Simulation summary

We ran r²SCAN on Si on Ga's site next to a vacancy of Ga in wurtzite GaN [P63mc] (charge 0, C1 symmetry, local vibrational mode: the 7th highest of 7, in a phonon gap) (remark: the ground state's spin is unsure) and found that its polar angle θ of the displacement relative to c (defect Si) is 21 degrees.
We ran LDA on the ZrSSe-on-SnSe₂ bilayer, with the ZrSSe layer ordered S-Zr-Se upward, going from AbC AcB to AbC BaC stacking by sliding (site order bottom to top, uppercase = anion, coherently strained layers) (remark: not checked against measurements) and found that its lattice constant is 3.713 angstrom, its Δ(V_vac,top − V_vac,bottom) is -18.1 mV, its out-of-plane 2D switchable polarisation (magnitude of ΔPz/2) is 0.080 pC/m, its sliding energy barrier from AbC BaC stacking is 24.53 meV per unit cell, its interlayer sliding barrier per area (AbC BaC start) is 2.055 meV/Å^2 and its sliding energy barrier from AbC AcB stacking is 4.70 meV per unit cell.
When an In atom (bonded to 5 O; 3.15 Å from the defect) at interstitial H (charge -1; as H on metal; nearest metals Zn at 1.7 Å, In at 1.9 Å, In at 2.3 Å, In at 3.1 Å and In at 3.4 Å) in amorphous In-Zn-O with In:Zn = 5:1 is calculated with r²SCAN (remark: not checked against measurements; a learned potential made the glass; usually not the lowest form at this charge; without the cell's charged background, about 0.2 eV higher per unit of positive charge; with the core hole its sign may differ), the initial-state chemical shift of the In 1s binding energy from its mean in the defect-free film is 0.20 eV and the ΔEB(In 1s, initial state) with respect to the same site in the defect-free cell is -0.13 eV.
We ran HSE06 on substitutional C on the Si site near the Al₂O₃/4H-SiC(0001) interface (in 4H-SiC at 1.0 Å from interface 1, the Si-face (0001) side contacting Al₂O₃, (3C, 1O)-coordinated site) (remark: one site in one model; one charge is only metastable; includes a wider rearrangement of the stack; this method missed its lab check; includes rebonding) and found that its mass-weighted displacement ΔQ between charge states +2 and 0 is 13.8 amu^½ Å.
When amorphous Ta₄₅N₃₀O₂₅ (a-Ta₄₅N₃₀O₂₅) (melted and then quenched) is calculated with r2SCAN on PBEsol geometries (remark: a learned potential made the glass), the approximate fractional Ta character of the projected DOS at εF is 88 %, the approximate fractional N character of the projected DOS at εF is 7 % and the approximate fractional O character of the projected DOS at εF is 5 %.
We ran HISS on substitutional Se replacing the dangling-bond N of the Ga3 back-bonded site near a SiO₂–polar GaN interface (d = 1.0 Å into GaN, interface 2: N-polar GaN(0001̄)/SiO₂) (remark: one site in one model; a metastable level in HSE06; the same calculation in HSE06 missed its lab check) and found that its trap energy ET − EV for the +1/0 transition, with respect to the GaN valence band is 0.34 eV.
We ran rev-vdW-DF2 with HSE06 band edges on a Pd_Pb center in galena (lead sulfide) [Fm3̄m, no. 225] (atoms exchanged with reservoirs of the pure elements) (remark: not checked against measurements) and found that its formation energy with the Fermi level at midgap is 1.49 eV and its lowest-formation-energy charge state at midgap is -2 e.
We ran r²SCAN on an Ir_Nb center in niobium carbide [Fm3̄m, no. 225] (chemical-potential range limited by precipitation of the pure elements or by vacancies forming spontaneously, without other compounds as competing phases) (remark: not checked against measurements) and found that its heat of solution of bulk iridium at the Nb-rich limit is 2.81 eV and its heat of solution of bulk iridium at the C-rich limit is 2.75 eV.
We ran LAK ΔSCF on r2SCAN geometries on an In atom (with a share of the trapped electrons; neighbours O at 2.17, 2.20, 2.25 and 2.27 Å; nearest metal In at 2.98 Å; 1.91 Å from the defect) at an O vacancy holding one H (charge -1; as H on metal; the missing O was bonded to 4 In; nearest metals In at 1.7 Å, In at 1.9 Å, In at 2.6 Å, In at 2.6 Å and In at 4.0 Å) in a-In–Ga–Zn–O with cation ratio In:Ga:Zn = 10:1:1 (remark: not checked against measurements; a learned potential made the glass; it may ionize in a larger cell; metals trap two of the electrons, and in HSE06 such forms are almost never as stable as charge +1; without the cell's charged background, about 0.2 eV higher per unit of positive charge) and found that its In 3d core-level binding energy shift relative to the In average in the defect-free film is -0.16 eV.
We ran harmonic transition-state theory on rev-vdW-DF2 on the reaction Ru(chd)(CO)3* → Ru(cyclo[CH2CHCHCHCHCH])(CO)3* + H* on Ru/Si-terminated CsCl-type RuSi(110) (chd: 1,3-cyclohexadiene) (remark: this method missed its lab check on barriers; an adsorbate's ring lies on the surface, and has nearly left its metal; the barrier may be too low, as DFT didn't follow the whole path; the barrier may be far too high, as the path may not begin at the reactant's lowest pose) and found that its log10 kb (s⁻¹ per site, unit coverages) at 300 °C is -3.5.
When an O atom (bonded to 4 In; 3.07 Å from the defect) at an O vacancy with one H 4.0 Å away (charge -1; as H on metal; the missing O was bonded to 4 In; the metals nearest to the vacant site are In at 1.7 Å, In at 1.9 Å, In at 2.0 Å, Zn at 3.7 Å and Ga at 3.8 Å) in a-In–Ga–Zn–O with cation ratio In:Ga:Zn = 4:1:1 is calculated with HSE06 on r2SCAN geometries (remark: such values missed their lab check; a learned potential made the glass; metals trap two of the electrons, and in HSE06 such forms are almost never as stable as charge +1), the C_Q(¹⁷O) is 2.54 MHz.
When Rh interstitial in a-LaAlO₃ (q = -1, midgap Fermi level, mean over the most stable site in each supercell) is calculated with HSE06 on r2SCAN geometries (remark: not checked against measurements; a learned potential made the glass), the E_sol (ref. free Rh atom) is -1.37 eV.
When the reaction Si-O + HCl → Si-Cl + H-O of one molecule with one Si-O bond in Al₂SiO₅ (amorphous) (for the bond with the lowest-lying transition state identified) is calculated with r2SCAN+rVV10 (remark: barely checked against measurements; a learned potential made the glass; probably about 0.2 eV too low, to judge by coupled cluster on molecules; the search is unsure in glasses with a metal; the molecule may have easier ways to react; the attacked bond doesn't fully break), the energy barrier relative to the most stable pre-reaction complex at the bond is 0.60 eV.
We ran r2SCAN+rVV10//rev-vdW-DF2 on the reaction CH3CH2I* → C2H5* + I* on Ir(111) precovered with 1.9 (Cp) per nm² (1.61 nm² cell) (remark: the same calculation in rev-vdW-DF2 missed its lab check on clean surfaces' barriers; the layer has a lower arrangement that the search missed; further bonds break past the saddle) and found that its intrinsic activation energy of the surface step, from the adsorbed reactant is 0.28 eV and its ETS − E(separately adsorbed products) is 1.84 eV.
We ran HSE06 on V_Ga close to the coherent Al₀.₂₅Ga₀.₇₅N/GaN(0001) heterointerface, Al₀.₂₅Ga₀.₇₅N strained to GaN (3.5 Å inside Al₀.₂₅Ga₀.₇₅N, measured from interface 2 with the N-polar (0001̄) face of GaN, bonded to 4 N) (remark: one site in one model; a metastable level; the defect moves or rebonds away from this site; includes a wider rearrangement of the stack; a broken-symmetry spin state; this method missed its lab check; includes rebonding) and found that its Franck–Condon (vertical) charge transition level, +2 → +1, above the GaN valence band edge is 2.62 eV, its relaxation energy after the vertical transition from charge +2 to +1 is 2.11 eV and its mass-weighted displacement ΔQ between charge states +2 and +1 is 10.8 amu^½ Å.
We ran ωB97M-V//ωB97X-D3(BJ) on the gas-phase ligand exchange Ru(Me-amd)2(CO)2 + SiH(CH3)3 → RuH(Me-amd)(CO)2 + Si(CH3)3(N(C(CH3)(NCH3))(CH3)) (Me-amd: N,N'-dimethylacetamidinate) and found that its quantum tunnelling correction factor at 100 °C from the Eckart model for the highest transition state is 1, its quantum tunnelling correction factor at 200 °C from the Eckart model for the highest transition state is 1, its quantum tunnelling correction factor at 300 °C from the Eckart model for the highest transition state is 1 and its quantum tunnelling correction factor at 400 °C from the Eckart model for the highest transition state is 1.
We ran DD-PBE0 on HSE06 geometries on the Mg_Al-Mg_Al complex in w-aluminum nitride (charge 0, spin 1, about Cs symmetry, nucleus: Al with 4 N at 1.87 to 1.91 Å, 4.43 Å from the atom with the most spin, mean of 2 alike) (remark: the isotropic part lacks core polarization) and found that its ²⁷Al isotropic hyperfine coupling constant is -12.6 MHz and its ²⁷Al anisotropic hyperfine constant b (A∥ = a + 2b) is 0.58 MHz.
We ran r2SCAN-D4/SMD//B3LYP-D4 on the cleavage of the Al–P bond by HBr in water for the Al(OH)₂(H₂O)-PH₂ cluster model of AlP (reactants plus 3 explicit H2O, preformed etchant complex conc. 1 M, incoming group attaches to the metal first) (remark: this method missed its lab check; in ωB97M-V/SMD it lies below a neighboring minimum, so is no barrier from that side; includes the metal's uptake of water; the metal may hold too few waters) and found that its Gibbs free energy of TS3 (Al-P bond cleavage) relative to the separated reactants at 25 °C is -56.6 kJ mol⁻¹.
When a single antimony adatom on the clean (001) face of tetragonal W₂N isostructural with β-Mo₂N is calculated with r2SCAN+rVV10 (remark: not checked against measurements; the slab's magnetism may be an artefact; the surface is metastable, as it has a lower form), the atomic adsorption energy with respect to the isolated atom (negative means binding) is -5.112 eV.
When Si on C's site at the Si core of the basal 90° Shockley partial in SiC [P63mc] (4H polytype, Burgers vector 1/3⟨1-100⟩, line along ⟨11-20⟩, glide plane (0001), core structure: glide set, with the single-period reconstruction, one defect per 12.3 Å of line) is calculated with r²SCAN (remark: this method missed its lab check in Si), the defect–dislocation binding energy for q = 0, positive for attraction is 2.39 eV and the defect–dislocation binding energy for q = +1, positive for attraction is 3.10 eV.
We ran r2SCAN on r2SCAN+rVV10 geometries on an N atom (bonded to H and 2 C, and to Hf of the surface; donating an H bond to F) of intact adsorbed HNMe2 on a-HfO₂ (6.7 F/nm²) (coverage = 0.84/nm2) (remark: one small patch, and a learned potential made the glass; the surface is metastable, as it has a lower form; a bond of the surface opens) and found that its initial-state Bader charge of N (no core hole) is -1.24 e, its QTAIM charge of N in the presence of the core hole, including the hole's charge is -1.22 e and its screening electrons gained by the adsorbate with the core hole (Bader count, which overstates charge transfer) is 0.15.
We ran LAK on r2SCAN geometries on an O atom (bonded to 1 In, 1 Ga and 2 Zn; to 1 In, 1 Ga and 1 Zn without the defect; 2.25 Å from the defect) at an O vacancy holding one H (charge -1; as H on metal; the missing O was bonded to 2 In, 1 Ga and 1 Zn; nearest metals Zn at 2.0 Å, Ga at 2.1 Å, In at 2.3 Å, In at 2.5 Å and In at 3.2 Å) in a-In–Ga–Zn–O with cation ratio In:Ga:Zn = 3:1:1 (remark: such values missed their lab check; a learned potential made the glass; it may ionize in a larger cell; metals trap two of the electrons, and in HSE06 such forms are almost never as stable as charge +1) and found that its C_Q(¹⁷O) is 2.90 MHz.
When the reaction P=O + H2 → P(H)-OH of one molecule with one P=O bond in phosphosilicate glass with one P to eight Si (modelled as Si32P4O74) (at one 1.45 Å bond picked for a low transition state, with the attacked P bonded to 4 O, and the double bond's O to 1 P, with the molecule beside it, before it reacts) is calculated with r2SCAN+rVV10 (remark: the glass is a bond-switching model), the distance from the attacked P to the double bond's O is 1.45 angstrom, the separation between the P under attack and the incoming molecule's attacking H is 3.83 angstrom, the H···H distance (attacking atom of the molecule to transferred atom) is 0.74 angstrom and the interatomic separation of the double bond's O and the transferred H is 2.30 angstrom.
We ran optB88-vdW on rev-vdW-DF2 geometries on an ordered monolayer of the thiol C6H5F9S (R-SH → RS* + ½ H2, R = 1H,1H,2H,2H-perfluorohexyl) on bare Co(0001) (3.81 molecules per nm², 2 per cell) (remark: not checked against measurements; noisy by about 0.05 eV) and found that its work function Φ of the uncoated substrate is 5.23 eV.